When the reaction BuNH2 → C4H10N* + H* (by N-H scission, opening one of the surface's Si-N bonds; BuNH2 = butylamine) on amorphous Si3N4 surface with 4.3 NH2 nm⁻² and 4.3 NH nm⁻² (cell footprint 1.16 nm², gas pressure set to 10 Pa) is calculated with transition-state theory on optB88-vdW//r²SCAN+rVV10 (remark: r2SCAN+rVV10 missed its lab check on sticking probabilities; its edge-sharing tetrahedra may be unusually reactive; one patch of a glass that a learned potential made; the product can fall back, so it assumes a further step that takes 1 s; the slab has a lower form; with estimated vibrations), the log10 of the net rate per site in s⁻¹, ignoring competing reactions (150 °C) is -9.0, the log10 of the net rate per site in s⁻¹, ignoring competing reactions (250 °C) is -8.5, the log10 of the net rate per site in s⁻¹, ignoring competing reactions (350 °C) is -9.4 and the log10 of the net rate per site in s⁻¹, ignoring competing reactions (450 °C) is -10.1. When titanium replacing zinc in GaInZnO4 (R3m) (ordered model, q = +2) is calculated with HSE06 hybrid DFT (remark: its small supercell probably lowers the symmetry), the on-site force constant of Ti (softest direction) is 25.9 eV/Å², the on-site force constant of Ti (intermediate direction) is 33.3 eV/Å² and the on-site force constant of Ti (stiffest direction) is 33.4 eV/Å². We ran ωB97X-D3(BJ) on gaseous GaHBr2⁺ (doublet, cation of: dibromohydridogallium) and found that its zero-point energy is 0.234 eV. We ran DFT (PBEsol) on Co (Fm-3m) (remark: not checked against measurements) and found that its bulk ballistic conductance per area at 300 K (along [001]) is 1.74 ×10¹⁵ S/m². We ran unimolecular rate theory on r²SCAN-D4//PBE0-D3(BJ) on gaseous HfF3 (10 Pa in 100 Pa of N2) (remark: the same calculation in ωB97M-V missed its lab check on main-group rates) and found that its log10 of an upper bound on the total one-step unimolecular decomposition rate in s⁻¹ (100 °C) is -78.9, its log10 of an upper bound on the total one-step unimolecular decomposition rate in s⁻¹ (200 °C) is -59.3, its log10 of an upper bound on the total one-step unimolecular decomposition rate in s⁻¹ (300 °C) is -46.7 and its log10 of an upper bound on the total one-step unimolecular decomposition rate in s⁻¹ (400 °C) is -37.8. When a free-standing HfO2 slab (parent phase: tetragonal P42/nmc, orientation: (101), cation layers: 5) (hkl in the 3.6 × 3.6 × 5.2 Å cell setting, 1 HCl/45 Å² adsorbed on each face) is calculated with one-shot HSE06 on r²SCAN+rVV10 orbitals and geometries (remark: not checked against measurements; sensitive to the arrangement of H; the k-mesh can miss a band edge), the electron affinity (from the bulk band edge, mean of both faces) is 2.50 eV. We ran PBE0-D3(BJ)//ωB97X-D3(BJ) on the gas-phase ion-pair formation e⁻ + SnHMe2 → SnMe2⁺ + H⁻ + e⁻ (remark: not checked against measurements) and found that its thermochemical threshold energy at 0 K is 8.92 eV. We ran HSE06 on r²SCAN geometries on a Ga atom (neighbours O at 1.87, 1.93, 1.94, 1.95 and 1.96 Å; nearest metal Ga at 2.87 Å; 2.9 Å from the defect) at interstitial H (charge 0; as unbonded H; nearest metals Ga at 2.6 Å, Ga at 2.9 Å, Ga at 2.9 Å, Ga at 2.9 Å and Ga at 3.0 Å) in amorphous-phase Ga2O3 (remark: a learned potential made the glass; the structure isn't a minimum in HSE06; this form is never the stable one in HSE06) and found that its net s spin on the atom (in its PAW sphere) is -0.001 electrons, its net p spin on the atom (in its PAW sphere) is -0.001 electrons and its net d spin on the atom (in its PAW sphere) is 0.000 electrons. We ran r²SCAN+rVV10 on the reaction GeCl2(g) + Cl* → GeCl3* (insertion in a surface bond) at a surface Ge atom next to Si on Cl-covered Si(001)-2×1 (2.36 nm² cell) (remark: not checked against measurements) and found that its adsorption energy before reaction (negative if bound) is -0.40 eV and its reaction energy (from the separated reactants to the product) is -0.76 eV. When interstitial hydrogen at an intrinsic stacking fault on the (111) plane of GaAs (F-43m) (defect charge of +1) is calculated with HSE06 on r²SCAN geometries (VASP) (remark: not checked against measurements; uncertain by about 0.005 eV from the potential step across the fault), the segregation energy (on the lowest site in the fault, negative if bound, from the side of the polar fault on which the guest's energy is lower) is -0.053 eV. We ran HSE06 hybrid DFT on the polar Pca2₁ phase of Hf0.5Zr0.5O2 with 3.12 cat.% Ga and 3.12 cat.% Ta (at zero stress, single quasirandom Hf15Zr15GaTaO64 supercell without domain walls, tensor axes: 1 long axis, 3 along P (P = 0 in fluorite)) (remark: not checked against measurements) and found that its elastic constant C44 is 89 GPa, its elastic constant C55 is 80 GPa and its elastic constant C66 is 121 GPa. When the reaction C4H11OSi* + H2 → SiMe3(OMe) + H* at a full inhibitor layer of methoxytrimethylsilane (bound by SiMe3(OMe) → SiC4H11O* + ½ H2; 2.6 per nm²) on bare Mo(110) (1.54 nm² cell) is calculated with RPBE//r²SCAN+rVV10 (remark: r2SCAN+rVV10 missed its lab check on layers' densities and losses; a barrierless path may exist; a higher saddle may lie on the way; a lower path may exist; the saddle covers only part of the step), the transition-state energy (relative to the separated reactants) is 0.46 eV and the largest barrier from a minimum on the path itself is 1.58 eV.